{"formula": "rock-salt yttrium mononitride", "sg": "Fm-3m", "case": "fluorine substituting for nitrogen, x_F = 3.7%", "xc": "DFT-PBEsol", "calculated E_LUMO − E_HOMO [eV]": 0.000}
{"formula": "2H-ScCuO2", "sg": "P63/mmc", "case": "Mn substituting for Cu, 1 in 8", "xc": "GW (G₀W₀@r2SCAN)", "calculated E_LUMO − E_HOMO [eV]": 0.948}
{"formula": "MgZnO2", "sg": "Pmc21", "case": "N substituting for O (next to 3 Mg and 1 Zn), 1 in 16", "xc": "DD-RSH-CAM", "calculated E_LUMO − E_HOMO [eV]": 4.074, "total spin moment per cell [Bohr magnetons]": 1, "largest local spin magnetic moment μ_spin [Bohr magnetons]": 0.566}
{"formula": "tetragonal nickel(II) dicyanamide", "sg": "P42/mnm", "xc": "DFT-PBEsol", "calculated E_LUMO − E_HOMO [eV]": 1.061}
{"formula": "KNaLaNbO5", "sg": "P4/nmm", "case": "Ru substituting for Nb, 1 in 4", "xc": "optPBE-vdW", "calculated E_LUMO − E_HOMO [eV]": 0.766}
{"formula": "monoclinic BaBOF3", "sg": "P21/c", "case": "germanium substituting for boron, sublattice concentration 1/8", "xc": "DD-RSH-CAM", "calculated E_LUMO − E_HOMO [eV]": 5.206, "total spin moment per cell [Bohr magnetons]": 1, "largest local spin magnetic moment μ_spin [Bohr magnetons]": 0.171}
{"formula": "tetragonal PdCa2H4", "sg": "I4/mmm", "case": "rhodium substituting for palladium, sublattice concentration 1/5", "xc": "LC-ωPBE", "remark": "doubtful: the run may have ended in a false, metastable or unconverged electronic or spin state", "calculated E_LUMO − E_HOMO [eV]": 0.000, "total spin moment per cell [Bohr magnetons]": 0.500, "largest local spin magnetic moment μ_spin [Bohr magnetons]": 0.385}
{"formula": "triclinic Nb4VO12", "sg": "P1", "xc": "hybrid DFT (HSE06)", "calculated E_LUMO − E_HOMO [eV]": 2.974, "largest local spin magnetic moment μ_spin [Bohr magnetons]": 0.811}
{"formula": "orthorhombic In4NP3", "sg": "Pmm2", "xc": "hybrid DFT (HSE06)", "calculated E_LUMO − E_HOMO [eV]": 0.106}
{"formula": "orthorhombic VCuRb2S4", "sg": "Fddd", "case": "molybdenum substituting for vanadium, sublattice concentration 1/4", "xc": "hybrid DFT (HSE06)", "calculated E_LUMO − E_HOMO [eV]": 1.212, "total spin moment per cell [Bohr magnetons]": 1, "largest local spin magnetic moment μ_spin [Bohr magnetons]": 0.764}
{"formula": "monoclinic strontium orthogermanate", "sg": "P21/c", "case": "gallium substituting for germanium, sublattice concentration 1/4", "xc": "HISS", "calculated E_LUMO − E_HOMO [eV]": 3.464, "total spin moment per cell [Bohr magnetons]": 1, "largest local spin magnetic moment μ_spin [Bohr magnetons]": 0.697}
{"formula": "monoclinic OsY4Br4", "sg": "C2/c", "case": "rhenium substituting for osmium, sublattice concentration 1/4", "xc": "vdW-DF2", "calculated E_LUMO − E_HOMO [eV]": 0.000}
{"formula": "Mg2CdSe3", "sg": "Cc", "case": "As substituting for Se (site 3 of 3), 16.7% As", "xc": "hybrid DFT (HSE06)", "calculated E_LUMO − E_HOMO [eV]": 0.867}
{"formula": "Pd2CrO6", "case": "nanosheet", "xc": "hybrid DFT (HSE06)", "calculated E_LUMO − E_HOMO [eV]": 1.628, "largest local spin magnetic moment μ_spin [Bohr magnetons]": 1.853}
{"formula": "chalcopyrite cadmium tin arsenide", "sg": "I-42d", "xc": "optB86b-vdW", "calculated E_LUMO − E_HOMO [eV]": 0.019}
{"formula": "orthorhombic VCsSe3", "sg": "C2221", "case": "neutral cesium monovacancy, 40-atom supercell", "xc": "hybrid DFT (HSE06)", "calculated E_LUMO − E_HOMO [eV]": 0.000}